First-principles data

Formula; System; Theory; Remark; Result
near-interfacial V_O in an amorphous SiO₂/InGaZnO₄ bilayer, both layers amorphous; 3.3 Å into the amorphous InGaZnO4 from interface 1, at a site bonded to 1 Ga + 1 In + 2 Zn; HSE06 hybrid DFT; "one site in one model; one charge is only metastable; the glass itself may hold the carrier; includes a wider rearrangement of the stack; this method missed its lab check; includes rebonding"; "ε_vert(0→+1) − E_VBM(a-InGaZnO₄) 0.77 eV; lattice relaxation energy following the vertical 0 → +1 transition 1.90 eV; ΔQ (+1/0) 47.4 amu^½ Å"
near-interfacial V_O in an amorphous Al₂O₃/InGaZnO₄ bilayer, both layers amorphous; 1.4 Å into the amorphous Al2O3 from interface 2, at a site bonded to 3 Al; HSE06 hybrid DFT; "one site in one model; a metastable level; this method missed its lab check; includes rebonding"; "ε_vert(0→+1) − E_VBM(a-InGaZnO₄) 0.60 eV; lattice relaxation energy following the vertical 0 → +1 transition 2.02 eV; ΔQ (+1/0) 7.8 amu^½ Å"
H_i near the a-HfO₂/a-InGaZnO₄ interface; 5.4 Å into the amorphous InGaZnO4 from interface 2, bonded to 1 O at charge +1, bonded to 1 O at charge -1; HSE06 hybrid DFT; "one site in one model; a metastable level; the glass itself may hold the carrier; the H stays a proton, with its electrons on the stack's own atoms; this method missed its lab check; includes rebonding"; "ε_vert(-1→0) − E_VBM(a-InGaZnO₄) 1.57 eV; lattice relaxation energy following the vertical -1 → 0 transition 0.79 eV; ΔQ (0/-1) 20.7 amu^½ Å"